Task: estimate the r2SCAN+U+rVV10 result for MnGeTeO6 in P42nm.
Answer: atomic volume 10.7 Å3/atom